First-principles data

| Formula | Space group | System | Theory | Remark | top zone-centre optical mode [cm^-1] |
|---|---|---|---|---|---|
| Bi3SbS4Br4 | P1 | +2.4% biaxial strain in the (100) plane, other dimensions held | HSE06+D3(BJ) | without LO-TO splitting | 334 |
| trigonal Ti2V | P-3m1 | - | PBEsol | without LO-TO splitting | 179 |